Computed values

With hybrid DFT (HSE06), we obtain for interstitial N (N_{i}) in monoclinic ZrO2 (net spin 1 μB at charge +2 and 0 μB at charge +1) (remark: the host also self-traps holes; such barriers missed their lab check, and real ones can be far lower) a Marcus-theory energy barrier to hole capture, initial charge +1 of 0.01 eV.
Calculations on vanadium (V, which isn't a vacancy) on Al's site in zinc-blende AlAs (F-43m) (net spin 2 μB at charge 0 and 3 μB at charge -1) with hybrid DFT (HSE06) (remark: such barriers missed their lab check, and real ones can be far lower) yield a nonradiative electron capture barrier in the Marcus approximation, charge state 0 before capture of 0.06 eV.
With DD-r2SCAN, we obtain for a N dopant on an O site (N_{O}) in anatase TiO2 (net spin 0 μB at charge +7 and 1 μB at charge +6) (remark: it has rearranged away from the named sites; the same atoms are lower as another defect; one charge is never the lowest (negative U); an unsure charge correction; one vibration describes it poorly; such barriers missed their lab check, and real ones can be far lower) a nonradiative electron capture barrier in the Marcus approximation, charge state +7 before capture of 0.01 eV.
Calculations on the C–F complex (C_{Si}–F_{i}) in 4H-SiC (on the hexagonal site of Si, net spin 0 μB at charge +1 and 1 μB at charge 0) with DD-r2SCAN (remark: one charge is never the lowest (negative U); such barriers missed their lab check, and real ones can be far lower) yield a nonradiative electron capture barrier in the Marcus approximation, charge state +1 before capture of 0.35 eV, a hole capture barrier Eb (classical, CCD, initial charge state q = 0) of 0.87 eV and a Marcus-theory energy barrier to hole capture, initial charge 0 of 0.64 eV.
Calculations on a Ge dopant on a Zn site (Ge_{Zn}) in zinc-blende ZnS (net spin 0 μB at charge +2 and 1 μB at charge +1) with HISS (remark: such barriers missed their lab check, and real ones can be far lower) yield a nonradiative electron capture barrier in the Marcus approximation, charge state +2 before capture of 0.24 eV, a hole capture barrier Eb (classical, CCD, initial charge state q = +1) of 0.46 eV and a Marcus-theory energy barrier to hole capture, initial charge +1 of 0.36 eV.
Calculations on Mg on Zn's site next to a vacancy of In in InGaZnO4 (P2/m) (with its cations ordered, on the In site with 6 O neighbours at a mean 2.19 Å, net spin 2 μB at charge -1 and 1 μB at charge -2) with DD-r2SCAN (remark: the same atoms are lower as another defect; such barriers missed their lab check, and real ones can be far lower) yield a nonradiative electron capture barrier in the Marcus approximation, charge state -1 before capture of 0.14 eV and a Marcus-theory energy barrier to hole capture, initial charge -2 of 0.12 eV.
Calculations on a Zn dopant on an In site (Zn_{In}) in c-In2O3 (on the In site with 6 O neighbours at a mean 2.19 Å, net spin 2 μB at charge +1 and 1 μB at charge 0) with hybrid DFT (HSE06) (remark: the same atoms are lower as another defect; such barriers missed their lab check, and real ones can be far lower) yield a nonradiative electron capture barrier in the Marcus approximation, charge state +1 before capture of 0.38 eV.
With DD-r2SCAN, we obtain for Na on Al's site in wurtzite AlN (P63mc) (net spin 1 μB at charge -1 and 0 μB at charge -2) (remark: such barriers missed their lab check, and real ones can be far lower) a Marcus-theory energy barrier to hole capture, initial charge -2 of 0.72 eV.
With DD-r2SCAN, we obtain for the N–vacancy complex (N_{O}–v_{O}) in α-Al2O3 (net spin 0 μB at charge +3 and 1 μB at charge +2, in a metastable form at charge +2) (remark: it has rearranged away from the named sites; a lower electronic state was found; other motions may carry the capture; the carrier moves to other atoms on the way, and a lower barrier may exist; one vibration describes it poorly; such barriers missed their lab check, and real ones can be far lower) a nonradiative electron capture barrier in the Marcus approximation, charge state +3 before capture of 0.95 eV.
Calculations on Sc on Ce's site in ceria (CeO2) (Fm-3m) (net spin 1 μB at charge 0 and 0 μB at charge -1) with DFT (r2SCAN) (remark: from an extrapolated curve; such barriers missed their lab check, and real ones can be far lower) yield a nonradiative electron capture barrier in the Marcus approximation, charge state 0 before capture of 0.36 eV, a hole capture barrier Eb (classical, CCD, initial charge state q = -1) of 0.10 eV and a Marcus-theory energy barrier to hole capture, initial charge -1 of 0.14 eV.
Calculations on the Fe–H complex (Fe_{Ga}–H_{i}) in wurtzite GaN (P6_3mc, hexagonal) (net spin 5 μB at charge +1 and 4 μB at charge 0, in a metastable form at charge +1) with HISS (remark: the carrier changes its orbital on the way; one vibration describes it poorly; such barriers missed their lab check, and real ones can be far lower) yield a nonradiative electron capture barrier in the Marcus approximation, charge state +1 before capture of 0.88 eV, a hole capture barrier Eb (classical, CCD, initial charge state q = 0) of 0.27 eV and a Marcus-theory energy barrier to hole capture, initial charge 0 of 0.00 eV.
Calculations on Bi on Si's site next to interstitial Si in diamond cubic Si (Fd-3m) (net spin 1 μB at charge +2 and 0 μB at charge +1, in a metastable form at charge +2) with HISS (remark: one charge is never the lowest (negative U); the pair isn't bound at some charges; one vibration describes it poorly; such barriers missed their lab check, and real ones can be far lower) yield a nonradiative electron capture barrier in the Marcus approximation, charge state +2 before capture of 0.42 eV, a hole capture barrier Eb (classical, CCD, initial charge state q = +1) of 0.00 eV and a Marcus-theory energy barrier to hole capture, initial charge +1 of 0.00 eV.
With DFT (r2SCAN), we obtain for the N–F complex (N_{O}–F_{i}) in low quartz (SiO2) (net spin 1 μB at charge -1 and 0 μB at charge -2) (remark: it has rearranged away from the named sites; the pair isn't bound at some charges; other motions may carry the capture; one vibration describes it poorly; such barriers missed their lab check, and real ones can be far lower) a Marcus-theory energy barrier to hole capture, initial charge -2 of 0.49 eV.
Calculations on interstitial C in zinc-blende GaAs (F-43m) (net spin 2 μB at charge 0 and 1 μB at charge -1) with HISS (remark: the spin is unsure; other motions may carry the capture; one vibration describes it poorly; such barriers missed their lab check, and real ones can be far lower) yield a Marcus-theory energy barrier to hole capture, initial charge -1 of 0.36 eV.
With HISS, we obtain for a Fe dopant on a Ga site (Fe_{Ga}) in CuAu-I ordered In0.5Ga0.5As (P-4m2, tetragonal) (net spin 5 μB at charge 0 and 4 μB at charge -1) (remark: a lower electronic state was found; a real capture probably passes through an excited state; such barriers missed their lab check, and real ones can be far lower) a nonradiative electron capture barrier in the Marcus approximation, charge state 0 before capture of 1.62 eV, a hole capture barrier Eb (classical, CCD, initial charge state q = -1) of 0.03 eV and a Marcus-theory energy barrier to hole capture, initial charge -1 of 0.03 eV.
Calculations on vanadium (V, which isn't a vacancy) on La's site in hexagonal La2O3 (P-3m1) (net spin 1 μB at charge +3 and 0 μB at charge +2) with hybrid DFT (HSE06) (remark: the host also self-traps holes; from an extrapolated curve; such barriers missed their lab check, and real ones can be far lower) yield a Marcus-theory energy barrier to hole capture, initial charge +2 of 0.08 eV.
With HISS, we obtain for the O–O complex (O_{i}–O_{i}) in beta-Si3N4 (net spin 0 μB at charge 0 and 1 μB at charge -1, in a metastable form at charge -1) (remark: a lower electronic state was found; other motions may carry the capture; such barriers missed their lab check, and real ones can be far lower) a nonradiative electron capture barrier in the Marcus approximation, charge state 0 before capture of 1.21 eV.
Calculations on a Ni dopant on an Y site (Ni_{Y}) in cubic Y2O3 (Ia-3, cubic) (on the Y site with 6 O neighbours at a mean 2.28 Å, net spin 1 μB at charge -2 and 0 μB at charge -3, in a metastable form at charge -3) with DFT (r2SCAN) (remark: it has rearranged away from the named sites; a lower electronic state was found; the host also self-traps holes; such barriers missed their lab check, and real ones can be far lower) yield a Marcus-theory energy barrier to hole capture, initial charge -3 of 1.85 eV.
Calculations on interstitial Ni (Ni_{i}) in m-HfO2 (net spin 1 μB at charge -1 and 0 μB at charge -2) with DFT (r2SCAN) (remark: one charge is never the lowest (negative U); one vibration describes it poorly; from an extrapolated curve; such barriers missed their lab check, and real ones can be far lower) yield a nonradiative electron capture barrier in the Marcus approximation, charge state -1 before capture of 0.14 eV.
With HISS, we obtain for a Sn dopant on a Mg site (Sn_{Mg}) in rock-salt MgO (net spin 1 μB at charge +1 and 0 μB at charge 0) (remark: one charge is never the lowest (negative U); such barriers missed their lab check, and real ones can be far lower) a nonradiative electron capture barrier in the Marcus approximation, charge state +1 before capture of 0.24 eV and a Marcus-theory energy barrier to hole capture, initial charge 0 of 2.11 eV.
Calculations on interstitial H (H_{i}) in h-BN (net spin 1 μB at charge 0 and 0 μB at charge -1) with hybrid DFT (HSE06) (remark: one charge is never the lowest (negative U); such barriers missed their lab check, and real ones can be far lower) yield a nonradiative electron capture barrier in the Marcus approximation, charge state 0 before capture of 1.13 eV.
Calculations on a Co dopant on a Ga site (Co_{Ga}) in β-Ga2O3 (C2/m, monoclinic) (on the Ga site with 6 O neighbours at a mean 2.00 Å, net spin 2 μB at charge 0 and 3 μB at charge -1, in a metastable form at charge 0) with DFT (r2SCAN) (remark: a lower electronic state was found; the host also self-traps holes; such barriers missed their lab check, and real ones can be far lower) yield a Marcus-theory energy barrier to hole capture, initial charge -1 of 0.16 eV.
With hybrid DFT (HSE06), we obtain for interstitial H (H_{i}) in Cu2O (Pn-3m, cubic) (net spin 1 μB at charge 0 and 0 μB at charge -1, in a metastable form at charge 0) (remark: one vibration describes it poorly; such barriers missed their lab check, and real ones can be far lower) a nonradiative electron capture barrier in the Marcus approximation, charge state 0 before capture of 0.41 eV and a Marcus-theory energy barrier to hole capture, initial charge -1 of 0.34 eV.
With HISS, we obtain for a Pd dopant on an In site (Pd_{In}) in zinc-blende InP (net spin 2 μB at charge -1 and 1 μB at charge -2) (remark: the spin is unsure; such barriers missed their lab check, and real ones can be far lower) a nonradiative electron capture barrier in the Marcus approximation, charge state -1 before capture of 0.03 eV and a Marcus-theory energy barrier to hole capture, initial charge -2 of 2.17 eV.